Simulation summary

We ran ωB97M-V/SMD//B3LYP-D4 on the scission of the Si-N bond of Si(NH2)3-N(SiH3)2 (a Si3N4 model cluster) by NH2O⁻ in aqueous solution (3 further explicit waters, etchant at 1 mol/L, associative path) (remark: this method missed its lab check; the change with temperature is unreliable; ωB97M-V's Si-N barriers are far below those from measured etch rates) and found that its maximum Gibbs energy rise from the reactants or any minimum to a later transition state at 80 °C is 102.1 kJ/mol and its per-bond log10 TST rate (rate in s⁻¹) for 1 M etchant at T = 80 °C is -2.2.

We ran ωB97M-V//r2SCAN+rVV10 on the etch step *HfF2 + HF(g) → *HfF2-F + H (on 1 O) (HF splitting its H-F bond; once the site has reacted with 2 HF) on adsorbate-free m-HfO2(001) (1.06 nm² cell) (remark: not checked against measurements; a barrierless path may exist; a higher saddle may lie on the way; a lower path may exist; the saddle covers only a later part of the step; the saddle may be that of another motion; the surface is metastable, as it has a lower form) and found that its activation barrier relative to the adsorbed state is 0.36 eV and its saddle-point energy relative to the separated reactants is -0.25 eV.

When K_C in 3C-carborundum (with the pure elements as reservoirs) is calculated with r2SCAN with HSE06 band edges (remark: not converged with the cell's size; an unsure finite-size correction; not checked against measurements), the formation energy with the Fermi level at midgap is 9.83 eV and the lowest-formation-energy charge state at midgap is 3 e.

We ran ωB97X-D3(BJ) on gaseous Ru(CO)3(py)⁻ (doublet, anion of: tricarbonyl(pyridine)ruthenium) and found that its widest angle at ruthenium between Ru–C and Ru–N bonds is 163 degrees.

When CH3NCH2 adsorbed on Ni(111) is calculated with r2SCAN+rVV10//rev-vdW-DF2 (remark: the same calculation in rev-vdW-DF2 missed its lab check), the chemisorption or physisorption energy (negative if bound) is -1.51 eV and the ΔEf (vs. CH4(g), NH3(g), H2(g)) is 1.98 eV.

We ran PBE0-D3(BJ)//ωB97X-D3(BJ) on gaseous Ti(NMe2)(OH) (name: (dimethylamido)(hydroxo)titanium) (remark: the singlet is spin-contaminated, so the true gap is probably about twice this) and found that its electronic energy difference (singlet minus triplet) is 0.38 eV.

When atomic Co adsorbed on Co/Si-terminated CoSi2(110) is calculated with optB88-vdW//rev-vdW-DF2 (remark: the same calculation in rev-vdW-DF2 missed its lab check), the ΔE_form vs. Co(s) is -1.07 eV.

We ran ωB97M-V//ωB97X-D3(BJ) on the gas-phase dissociation Si(OH)3(OMe)⁺ → Si(OH)3⁺ + OCH3 (remark: not checked against measurements) and found that its E_diss at 0 K is 2.01 eV.

When Si–Ge bond cleavage in Si(GeH3)F2-GeH3 (a cluster model of SiGe) by F⁻ in aqueous solution (3 further explicit waters, etchant at 1 mol/L, associative path) is calculated with LC-ωPBE-D3(BJ)/SMD//B3LYP-D4 (remark: this method missed its lab check; the change with temperature is unreliable; ωB97M-V's barriers for Ge and SiGe are far above those from measured etch rates), the per-bond log10 TST rate (rate in s⁻¹) for 1 M etchant at T = 80 °C is 1.6.

When the gas-phase ion-pair dissociation e⁻ + InH3(OH2) → InH2(OH2)⁺ + H⁻ + e⁻ is calculated with PBE0-D3(BJ)//ωB97X-D3(BJ) (remark: not checked against measurements), the thermodynamic threshold energy at 0 K is 8.20 eV.

When interstitial O in a non-crystalline In-Ga-Zn mixed oxide (In:Ga:Zn = 1:2:1 by moles of metal) (at a site where it rests at charge 0 as a peroxide ion, with O bonded to Ga at 1.91 Å, Ga at 2.11 Å, and O bonded to Ga at 1.95 Å, Zn at 2.03 Å) is calculated with DFT-r2SCAN (remark: a learned potential made the glass; not checked against measurements, and a related check on crystals missed; a single hole may be bound too weakly; one site in one model; includes a lasting rearrangement of the glass), the effective correlation energy U_eff is -0.61 eV.

When an O vacancy near the interface of HfO2 on Si(001) (0.3 Å into the amorphous HfO2 from interface 1, the upper (001) face of Si against HfO2, at a site bonded to 1 Hf + 2 Si) is calculated with DFT-HSE06 (remark: one site in one model; a metastable level; a lower structure may be missing; this method missed its lab check; includes rebonding), the vertical charge transition level above the Si VBM (charge +2 → +1) is 0.53 eV, the E(q = +1, geometry of q = +2) − E(q = +1, relaxed geometry) is 0.41 eV and the ΔQ (+2/+1) is 4.9 amu^½ Å.

When Mo(CH3)Cl3 adsorbed on Mo(111) is calculated with r2SCAN+rVV10//rev-vdW-DF2 (remark: the same calculation in rev-vdW-DF2 missed its lab check; some starts fell apart, so it may be short-lived), the ΔE_form (ref. Mo(s), CH4(g), HCl(g), H2(g)) is -6.12 eV.

We ran DFT-r2SCAN on vacancy-mediated silicon diffusion in Ti2AlN (titanium aluminum nitride) (space group #194) (on Al's site, paired with a vacancy of Al) (remark: this method missed its lab check) and found that its extrinsic diffusion activation energy (fixed vacancy concentration) is 0.66 eV.

When the aqueous cleavage of the Si-H bond of Si(OH)3-H by F⁻ (3 further explicit waters, etchant at 1 mol/L, associative path) is calculated with ωB97M-V/SMD//B3LYP-D4 (remark: this method missed its lab check), the maximum Gibbs energy rise from the reactants or any minimum to a later transition state at 25 °C is 73.9 kJ/mol, the per-bond log10 TST rate (rate in s⁻¹) for 1 M etchant at T = 25 °C is -0.1 and the log k2 (Eyring, per bond, k2 in M⁻¹ s⁻¹, 25 °C, infinite dilution) is -0.1.

We ran B2GP-PLYP-D3(BJ)//ωB97X-D3(BJ) on the gas-phase dissociation GeH2(C2H4) → GeH(C2H4) + H (remark: not checked against measurements) and found that its 0 K bond dissociation energy is 2.82 eV.

When a substrate-free Hf0.5Zr0.5O2 film 4 cation layers thick, cut parallel to the (100) plane of the monoclinic P21/c crystal (Hf and Zr in alternate planes, bare) is calculated with r2SCAN+rVV10 (remark: not checked against measurements), the surface energy γ (mean of both faces) is 2.05 J/m2, the energy with respect to the bulk monoclinic (P21/c) phase is 879.6 meV per cation and the absolute value of the vacuum-level discontinuity across the film is 0.00 eV.

We ran r2SCAN+rVV10//rev-vdW-DF2 on the elementary step cyclo[C(CH(CH3)2)CH2CH2C(CH3)CHCH]* -> cyclo[C(CH(CH3)2)CHCH2C(CH3)CHCH]* + H* on the Ru(10-11) surface (remark: not checked against measurements) and found that its ΔEr (each adsorbed species calculated separately) is -0.75 eV.

When an extra Ir atom in amorphous Ti47N33O20 (relaxed from the largest voids, mean over sites) is calculated with DFT-r2SCAN (remark: a learned potential made the glass), the Ir Bader charge at the local minimum is -1.26 e, the atoms-in-molecules (AIM) volume of Ir at its stable site is 24.2 Å^3, the magnetic moment of Ir at rest (not at a saddle point) is 0.0 μB and the shortest Ir–X distance (X = any atom), relaxed geometry is 2.11 Å.

When V_O in a-Ga-Zn-O (Ga:Zn = 1:1) (162-atom sample no. 5) is calculated with DFT-HSE06 (remark: a learned potential made the glass; not checked against measurements; a lower path may be missing), the long-range diffusion barrier relative to the most stable site, q = +2 is 1.70 eV.

When Hf2Ga3 (space group Fdd2) (r2SCAN structure, axes c < a < b) is calculated with HSE06 + Boltzmann transport with a constant mean free path (remark: not checked against measurements), the orbital MR (B ⊥ I, Bλ = 100 T nm, three-axis average) is 1.3 %, the orbital MR (B ⊥ I, Bλ = 1000 T nm, three-axis average) is 36 %, the orbital LMR at B × MFP = 100 T nm (mean of three axes) is 0.49 % and the orbital LMR at B × MFP = 1000 T nm (mean of three axes) is 14 %.

We ran PBEsol + Boltzmann transport with a constant relaxation time on LaIr3Ge2 (space group P6/mmm) (r2SCAN structure) (remark: the same calculation in r2SCAN missed its lab check on Hall coefficients for a constant mean free path; so anisotropic that a polycrystal's value can lie far from the mean) and found that its initial slope dρ_H/dB of the ordinary Hall resistivity for B ∥ a at 295 K (negative if electron-like) is 1.75 ×10⁻¹⁰ m³/C, its low-field ordinary RH (295 K, H ∥ c) is -12.2 ×10⁻¹⁰ m³/C and its directional mean of the ordinary Hall coefficient for ωcτ ≪ 1 at 295 K (RH < 0 for electrons) is -2.89 ×10⁻¹⁰ m³/C.

We ran HSE06 on r2SCAN geometries on a Zn atom (bonded to 4 O; 3.63 Å from the defect) at an O vacancy holding one H (charge -1; as H on metal; the missing O was bonded to 4 Zn; nearest metals Zn at 1.1 Å, Zn at 1.6 Å, Zn at 2.2 Å, Zn at 3.2 Å and Zn at 3.3 Å) in amorphous In-Ga-Zn oxide (In:Ga:Zn = 1:1:4) (remark: such values missed their lab check; a learned potential made the glass; metals trap two of the electrons, and in HSE06 such forms are almost never as stable as charge +1; includes a lasting rearrangement of the glass) and found that its ⁶⁷Zn quadrupole coupling constant (C_Q) is -21.7 MHz.

We ran optB88-vdW//rev-vdW-DF2 on the reaction Mo(OH)Cl2* → MoCl2* + OH* on Mo/N-terminated β-Mo2N(001) (remark: this method puts whole depositions too far uphill) and found that its ΔEr (each adsorbed species calculated separately) is 0.22 eV.